rhombohedral BiLi$_{2}$NbO$_{6}$ in R$\bar{3}$, rhombohedral
functional: DFT (LDA)
remark: doubtful: it includes the strain energy of another functional's geometry
enthalpy of formation: -2.17 eV per atom

cubic C$_{3}$GeSn$_{4}$ in P$\bar{4}$3m, cubic
functional: DFT-PBEsol
D$_{calc}$: 6.475 g/cm^3
⟨d$_{NN}$⟩: 2.275 angstrom
lattice constant a: 5.309 angstrom
average distance from Ge to its 4 nearest neighbors: 2.475 angstrom
average distance from C to its 4 nearest neighbors: 2.246 angstrom

trigonal ordered In$_{0.5}$Ga$_{0.5}$S in P$\bar{3}$m1, trigonal
functional: PBE+D3(BJ)
effective mass of electrons: 0.17 m₀

hexagonal Si$_{2}$W in P6$_{2}$22, hexagonal, (0001)-oriented surface, film thickness 11.1 Å
functional: DFT-PBE
work function: 4.32 eV
experiment: Si2W (I4/mmm): work function 4.7 eV (300 K)

orthorhombic Ge$_{4}$NbTi in F222, orthorhombic, (110)-oriented surface, film thickness 4.4 Å
functional: DFT-PBE
⟨d$_{NN}$⟩: 2.633 angstrom
separation of the film's two opposite outermost atomic planes: 3.049 angstrom
shortest interatomic distance: 2.582 angstrom

FeB-type TiSi in Pnma, (001) surface, 7.5 Å film
functional: DFT-PBE
work function: 4.06 eV

orthorhombic Si$_{4}$TaTi$_{3}$ in Pmmm, orthorhombic
functional: DFT-PBEsol
density of states within about 0.4 eV of the Fermi energy: 0.581 states/eV per atom

monoclinic C$_{3}$Si$_{13}$ in Pm, monoclinic, neutral copper in an interstitial position (Cu$_{\mathrm{i}}$), periodic cell with 32 atoms
functional: DFT (LDA)
density of states within about 0.4 eV of the Fermi energy: 0.147 states/eV per atom

monoclinic As$_{2}$BaNi$_{2}$ in C2/m, monoclinic
functional: DFT-PBEsol
remark: doubtful: it includes the strain energy of another functional's geometry
enthalpy of formation: -0.67 eV per atom

monoclinic GeSSnTe in Cm, monoclinic, (010)-oriented surface, film thickness 6.3 Å
functional: DFT-PBE
computed VBM–CBM gap: 0.52 eV

WSiC2 in R3m, (11-20) surface, 7.7 Å film
functional: WC
density of states within about 0.2 eV of the Fermi energy: 0.401 states/eV per atom

L10 MnPt
functional: DFT-PBE
density of states within about 0.4 eV of the Fermi energy: 0.502 states/eV per atom
spin polarisation near the Fermi level: -10.91 %
maximum local spin moment: 3.864 μ_B
isotropically averaged Drude plasma energy: 5.848 eV
in-plane Drude plasma frequency: 5.051 eV
free-carrier plasma energy in the c direction: 7.181 eV
experiment: ordered moment 4.3 μB (tetragonal, for Mn, 290 K)

CoNi2Si6 in Immm, neutral C interstitial, 36-atom cell
functional: DFT-PBEsol
maximum change in position of a host atom: 0.626 angstrom

monoclinic Bi$_{4}$BrCl$_{3}$S$_{4}$ in Pm, monoclinic
functional: PBE+D3
m$_{h}$* (harmonic average over directions): 0.722 m₀

Al2PAs in R3m, (11-20) surface, 7.9 Å film
functional: PBE+D3
remark: doubtful: it includes the strain energy of another functional's geometry
E$_{surf}$: 0.95 J/m2

tetragonal Na$_{4}$S$_{4}$Sn in P$\bar{4}$2$_{1}$c, tetragonal, (001)-oriented surface, film thickness 10.5 Å
functional: HSE06@PBE
computed VBM–CBM gap: 3.03 eV
experiment: bulk Na4S4Sn (tetragonal, second modification): band gap 3.25 eV